Computed values

According to r²SCAN, W-for-Ni substitution at the coincidence-site-lattice interface of NiAl(110) with O-terminated α-quartz SiO₂(0001) (area per solute 1.74 nm², supercell with 15:8 surface cells, rotation angle 30°, in-plane strains in SiO₂ of 2.9% and 0.8%) (remark: not checked against measurements; an idealized interface, with no sites tried inside the SiO2; the partner has distorted; the conductor would break within itself first; the fracture surfaces are metastable; the bare oxygen-rich face may have a lower form) has an E_FS^seg, bulk NiAl substitutional site to NiAl fracture surface (negative if bound) of -1.24 eV.
At the r²SCAN level, Ru substituted at Al sites of the NiAl(110)/wurtzite AlN(000-1) coincidence interface, N-terminated on the AlN side (area per solute 0.93 nm², supercell with 8:11 surface cells, rotation angle 12.4°, in-plane strains in AlN of 3.7% and -2.7%) (remark: not checked against measurements; an idealized interface, with no sites tried inside the AlN; the conductor would break within itself first) shows an E_FS^seg, bulk NiAl substitutional site to NiAl fracture surface (negative if bound) of -0.65 eV.
At the r²SCAN level, W substituting for Al at the coincidence interface of NiAl(110) with bcc Ta(110) (one solute atom per 0.70 nm², matched at 2:3 surface cells, rotated by 0°, Ta strained by 0.1% and 0.1%) (remark: not checked against measurements; an idealized interface, with no sites tried inside the Ta; the conductor would break within itself first) shows an E_FS^seg, bulk NiAl substitutional site to NiAl fracture surface (negative if bound) of -0.38 eV.
At the r²SCAN level, Ni-site Cu at the commensurate NiAl(110)/3C-SiC(111) heterointerface, Si-terminated on the SiC side (area per solute 1.16 nm², supercell with 10:14 surface cells, rotation angle 10.9°, in-plane strains in SiC of 1.4% and -0.6%) (remark: not checked against measurements; an idealized interface, with no sites tried inside the SiC; includes a transfer of charge that parted faces wouldn't have) shows a free-surface segregation energy E_seg^FS (solute on the SiC fracture surface, referenced to a substitutional site in bulk NiAl, negative if bound) of 0.78 eV.